DFT results

NaLi2Mn(CO3)(PO4) (P-1) by r2SCAN+U => m_e* at 32° from a 0.59 m0, electron effective mass at 16° from [11−1] 0.65 m0, m_e* at 22° from the (010) plane normal 0.74 m0
Zn2Ga2O5 (R3m) by DFT-r2SCAN => m_e* (∥ ab) 0.24 m0, electron m* (∥ c) 0.25 m0
CsTlBe2F8 (C2/m) by DFT-r2SCAN => conduction-band effective mass along b 1.1 m0, conduction-band effective mass along a 1.4 m0, effective mass of electrons along the ab-plane normal 4.2 m0
Sr2BiSbS5 (Cmc21) by r2SCAN+rVV10 => conduction-band effective mass along b 0.21 m0, conduction-band effective mass along a 0.59 m0, electron m* (∥ c) 0.74 m0
SrIn2(P2O7)2 (C2/c) by DFT-r2SCAN => conduction-band effective mass at 9° from the normal to the (001) plane 0.49 m0, m_e* at 9° from a 0.56 m0, conduction-band effective mass along b 0.58 m0
α-dimagnesium diphosphate by DFT-r2SCAN => m_n* at 19° to the bc-plane normal 0.47 m0, conduction-band effective mass along b 0.48 m0, m_e* (19° from [001]) 0.50 m0
CsSbO2 (C2/c) by DFT-r2SCAN => electron m* (∥ c) 0.94 m0, conduction-band effective mass along b 1.2 m0, electron effective mass m* parallel to the reciprocal axis a* 1.3 m0
C12H12I3N2Sb (P-1) by r2SCAN+rVV10 => electron effective mass at 5° from [110] 1.1 m0, electron effective mass at 14° from [1−10] 3.8 m0, conduction-band effective mass at 14° from the normal to the (001) plane 9.1 m0
Na2CuF4 (P21/c) by DFT-r2SCAN => electron effective mass at 17° from [101] 5.7 m0, conduction-band effective mass along b 6.7 m0
Rb2NaSnOF5 (I4mm) by DFT-r2SCAN => m_e* (∥ ab) 0.61 m0, electron m* (∥ c) 0.54 m0
SrLaMnTiO6 (P1) by r2SCAN+U => effective electron mass m*_e (∥ [111]) 0.54 m0, m_n* at 27° to the bc-plane normal 4.2 m0, m_e* at 24° from the (010) plane normal 6.8 m0
Na2ZnPd2O6 (C2/m) by DFT-r2SCAN => conduction-band effective mass along b 1.6 m0, m_e* at 18° from a 1.9 m0, conduction-band effective mass at 18° from the normal to the (001) plane 3.4 m0
Ag2BiAlSe4 (Pmn21) by r2SCAN+rVV10 => electron m* (∥ c) 0.32 m0, conduction-band effective mass along a 0.50 m0, conduction-band effective mass along b 0.92 m0
LaCu3Te3 (R-3) by r2SCAN+rVV10 => m_e* (∥ ab) 0.62 m0, electron m* (∥ c) 0.57 m0
BaCdSn2F8 (P2/m) by r2SCAN+rVV10 => electron m* (∥ c) 0.42 m0, conduction-band effective mass along b 1.3 m0, conduction-band effective mass along a 2.4 m0
K2NpO2Cl4 (C2/m) by r2SCAN+rVV10 => conduction-band effective mass along b 2.2 m0
RbScHBP2O9 (P-1) by DFT-r2SCAN => electron effective mass at 5° from [1−10] 20 m0, m_e* (7° from [001]) 32 m0
CsSn2VBr8 (P-1) by r2SCAN+U+rVV10 => conduction-band effective mass along a 3.3 m0, electron effective mass at 6° from [01−1] 7.0 m0, electron effective mass at 17° from [011] 15 m0
lithium iron phosphate hydroxide (P-1) by r2SCAN+U => m_n* at 25° to the bc-plane normal 23 m0
PaGeMoO6 (P-31c) by r2SCAN+U => m_e* (∥ ab) 37 m0
Cs2Ag2TiTe4 (C222) by r2SCAN+rVV10 => conduction-band effective mass along a 0.71 m0, conduction-band effective mass along b 0.97 m0, electron m* (∥ c) 1.1 m0
K3Na3CdBr8 (R-3m) by r2SCAN+rVV10 => m_e* (∥ ab) 0.46 m0, electron m* (∥ c) 0.52 m0
NiTi2O5 (Cmcm) by r2SCAN+U => conduction-band effective mass along a 1.3 m0, electron m* (∥ c) 3.9 m0, conduction-band effective mass along b 36 m0
HgGeSe (Pmn21) by r2SCAN+rVV10 => conduction-band effective mass along a 0.16 m0, conduction-band effective mass along b 0.30 m0, electron m* (∥ c) 0.36 m0